First-principles data

Task: estimate the r²SCAN+SOC result for hexagonal InPtTh (10-10) (space group P-62m) (6.5 Å thick film).
Answer: work function φ 3.2 eV

Q: What does BLYP give for Bi replacing Mo in rhombohedral Al5Mo (space group R-3c) (1 of 8 replaced)?
A: The mean density of states in a window of roughly ±0.4 eV centred on EF is 0.364 states/eV per atom.

Task: estimate the DFT-HSE06 result for rhombohedral ZnRu4Ti3 (11-20) (space group R-3m) (4.3 Å thick film).
Answer: mean density of states in a window of roughly ±0.2 eV centred on EF 0.608 states/eV per atom

Task: estimate the MACE-MPA-0 (machine-learned potential) result for rhombohedral ZnMg5S5Se (space group R3).
Answer: Debye temperature from elastic constants 328.7 K

Q: What does DFT-r2SCAN give for Ba2CaB2S6 (space group C2/m)?
A: The calculated band gap is 2.5 eV.

Task: estimate the DFT-HSE06 result for Hf replacing vanadium in triclinic VAg2AsO6 (space group P-1) (1 of 4 replaced).
Answer: calculated largest Eg near the Fermi energy 1.615 eV, calculated energy of the lowest unoccupied state relative to the highest occupied state 0.866 eV, total magnetization of the cell 1 Bohr magnetons and largest single-site spin moment (m_max) 0.325 Bohr magnetons

Task: estimate the SevenNet-0+D3(BJ) (machine-learned potential) result for orthorhombic ordered Mg0.2Hg0.8Se0.6S0.2Te0.2 (space group C2221).
Answer: mean atomic volume 29 Å3/atom

Task: estimate the DFT-HSE06 result for Ga replacing Zn in monoclinic ZnCa5O6 (space group C2/m) (1 of 4 replaced).
Answer: calculated largest Eg near the Fermi energy 2.973 eV, calculated energy of the lowest unoccupied state relative to the highest occupied state 1.113 eV, total magnetization of the cell 1 Bohr magnetons and largest single-site spin moment (m_max) 0.338 Bohr magnetons

Task: estimate the r²SCAN+D3(BJ) result for a free-standing 2D crystal of rhombohedral ZrSHBr (space group R3m) (1L).
Answer: energy of cleavage 0.4 J/m^2

Q: What does DFT-HSE06 give for monoclinic Ga2Sr3P4 (space group C2/c)?
A: The formation energy per atom is -1.0 eV atom⁻¹.

Q: What does DFT-PBEsol give for monoclinic MoW6 (100) (space group C2/m) (9.0 Å thick film)?
A: The mean density of states in a window of roughly ±0.2 eV centred on EF is 0.738 states/eV per atom.

Task: estimate the r²SCAN+D3(BJ) result for a neutral P antisite on the Zr site (site 3 of 3) in monoclinic Zr5P2Se4 (space group C2/m) (33-site supercell, all Δμ = 0 relative to the elemental phases).
Answer: energy of formation 4.2 eV